| Compound | Case | Method | Remark | Binding energy per atom against isolated adatoms (positive if bound) [eV] | Energy to detach one atom as an isolated adatom [eV] |
|---|---|---|---|---|---|
| Bi_5 supported on non-terminated Ge(100) with a p(2×2) buckled-dimer structure | lowest total energy among the structures sampled, no cluster-surface reaction | PBEsol | the same calculation in r2SCAN+rVV10 missed its lab check; may include a change of the surface itself | 0.48 | 0.06 |